Computed values

Within DD-PBE0 on HSE06 geometries, a gallium atom occupying a silicon lattice site next to the fluorine interstitial in 4H-silicon carbide (space group P6₃mc) (4H polytype, charge -1, spin 1/2, on the hexagonal site of Si, about C1 symmetry, nucleus: C with 4 Si at 1.88 to 1.89 Å, 2.81 Å from the atom with the most spin) (remark: this charge is never the stable one) is found to have an isotropic ¹³C hyperfine coupling a of 20.7 MHz, an axial ¹³C hyperfine coupling b (A∥ = a + 2b) of 5.77 MHz and a net spin on the atom (in its Voronoi cell) of 0.054 electrons. Within r2SCAN on HSE06 geometries, a substitutional indium dopant in cubic carbon (space group Fd-3m) (charge 0, spin 1/2, about C3v symmetry, nucleus: C with 4 C at 1.52 to 1.55 Å, 5.41 Å from the atom with the most spin, mean of 3 alike) (remark: in a test radical the isotropic part was over 25% off the all-electron value) is found to have an isotropic ¹³C hyperfine coupling a of 5.79 MHz and an axial ¹³C hyperfine coupling b (A∥ = a + 2b) of 1.37 MHz.